Calculated properties

| compound | space group | case | functional | remark | result |
|---|---|---|---|---|---|
| anatase TiO2 | I4_1/amd, tetragonal | nitrogen replacing oxygen (NO), net spin 0 μB at charge +1 and 1 μB at charge 0, in a metastable form at charge +1 | DD-r2SCAN | one charge is never the lowest (negative U); a lower electronic state was found; the host itself traps this carrier about as well | transition level above valence band (+1/0) 0.64 eV; transition level below conduction band (+1/0) 3.33 eV |
| WO3 | P2_1/c, monoclinic | rhodium replacing tungsten (RhW) | G0W0@r2SCAN + r2SCAN relaxation energies | less sure for a partly filled d or f shell; a charge may not be stable; the host's gap is unsure; not converged with the cell's size; not checked against measurements | transition level above valence band (-2/-3) 1.86 eV |
| gaseous Ni(dmae)2 | - | name: bis(2-dimethylaminoethoxo)nickel | binary-encounter-Bethe (BEB) theory on Hartree-Fock orbitals with an ωB97M-V threshold | not checked against measurements | total electron-impact ionization cross section at 8 eV 0.229 Å²; total electron-impact ionization cross section at 10 eV 0.587 Å²; total electron-impact ionization cross section at 12 eV 1.33 Å²; total electron-impact ionization cross section at 15 eV 3.26 Å²; total electron-impact ionization cross section at 20 eV 8.49 Å²; total electron-impact ionization cross section at 30 eV 17.4 Å² |
| amorphous GeSe2 | - | one NH3 molecule | rev-vdW-DF2 on r2SCAN+rVV10 geometries | not checked against measurements; a learned potential made the glass; in some cells a lower path may be missing, or the top is approximate, as no saddle converged, or one of the path's saddles is unconfirmed, so the barrier may be too low | barrier to permeation (highest point of the easiest path through the glass, relative to the free gas, median over 5 cells) 0.22 eV |
| (0001) face of 4H-SiC fully covered with OH, one on each surface Si atom | - | ordered monolayer of the silanetriol C11H26O4Si (O-H* + R-Si(OH)3 → O-Si(OH)2R* + H2O, R = 11-hydroxyundecyl) | BEEF-vdW on rev-vdW-DF2 geometries | this kind of calculation missed its lab check; on the hexagonally stacked one of this polytype's two terraces; the silanes aren't cross-linked | packing density with the lowest energy per molecule (out of 3.49, 4.07 and 4.88) 3.49 molecules/nm² |
| thermal ALD of rhodium on Rh(100) with [RhCl(CO)2]2 as the precursor and Al(CH3)3 as the co-reactant | - | doses: 10 Pa for 2 s then 100 Pa for 10 s, with 5 s purges | a mean-field microkinetic model on r2SCAN+rVV10//rev-vdW-DF2 (worse than guessing on published processes) | this model missed its lab check; the model has no sink for the precursor's carbon, so any that stays limits growth; saturation is unsure, as dense layers rebuild the surface; no growth of Rh, with solid C favoured; that may be false, as this functional puts deposition too far uphill | net Rh growth per cycle (100 °C) 0.00 atoms/nm²; net Rh growth per cycle (200 °C) 0.00 atoms/nm²; net Rh growth per cycle (300 °C) 0.00 atoms/nm²; net Rh growth per cycle (400 °C) 0.0051 atoms/nm² |
| a-In–Ga–Zn–O with cation ratio In:Ga:Zn = 1:3:2 | - | O atom (bonded to 1 In, 2 Ga and 1 Zn; 3.57 Å from the defect) at an O vacancy with one H 2.5 Å away (charge -1; as H on metal; the missing O was bonded to 2 In, 1 Ga and 1 Zn; the metals nearest to the vacant site are In at 1.8 Å, In at 1.9 Å, Ga at 2.3 Å, Zn at 2.5 Å and Zn at 3.7 Å) | r2SCAN | not checked against measurements; a learned potential made the glass; metals trap two of the electrons, and in HSE06 such forms are almost never as stable as charge +1; without the cell's charged background, about 0.2 eV higher per unit of positive charge; with the core hole its sign may differ | initial-state O 1s binding-energy shift (relative to its element's mean in the defect-free film) 0.13 eV; initial-state O 1s binding-energy shift (relative to the same atom without the defect) -0.08 eV |
| alpha-Al2O3 | - | carbon replacing aluminum (CAl), net spin 0 μB at charge +1 and 1 μB at charge 0 | HSE06 | such energies were too low in their lab check | vertical emission energy if radiative (electron capture at charge +1) 1.54 eV; vertical photoionization energy (electron release from charge 0) 5.51 eV; vertical emission energy if radiative (hole capture at charge 0) 2.60 eV; vertical photoionization energy (hole release from charge +1) 6.58 eV |
| CaF2(111) | - | ligand transfer F* + AlCl(CH3)2 → CH3* + AlFCl(CH3), which hands CH3 to a top Ca atom (originally bonded to 7 F), 1.52 nm² cell | HSE06-D3(BJ)//r2SCAN+rVV10 | r2SCAN+rVV10 missed its lab check on barriers; a lower path may exist; no saddle was found; the barrier may be largely the molecule's release from another site | activation barrier (from the adsorbed state) 3.10 eV |
| hexagonal BN | - | aluminum–boron defect pair (AlB–BN), at the measured lattice, charge -1, spin 1/2, about Cs symmetry | DD-PBE0 on HSE06 geometries | - | net spin on all the Al atoms 0.12 electrons; net spin on all the B atoms 0.69 electrons; net spin on all the N atoms 0.19 electrons |
| Ga3AlP4 | P-43m | Rh on Ga's site, an ordered alloy | HSE06 | - | distance from the Rh atom to its nearest neighbour, P (charge +2) 2.26 Å; displacement of the Rh atom from the lattice site (charge +2) 0.01 Å; distance from the Rh atom to its nearest neighbour, P (charge +1) 2.28 Å; displacement of the Rh atom from the lattice site (charge +1) 0.10 Å; distance from the Rh atom to its nearest neighbour, P (charge 0) 2.28 Å; displacement of the Rh atom from the lattice site (charge 0) 0.28 Å |
| alpha-quartz GeO2 | P3121 | interstitial Au, in the growth that favours it most, with chemical potentials relative to the elements of 0 eV for Au | r2SCAN with HSE06 band edges | a lower state may be missing; the defect may not keep this charge in a larger cell; an unsure finite-size correction; not checked against measurements | formation energy with Fermi level at valence band top (charge +4) -2.50 eV |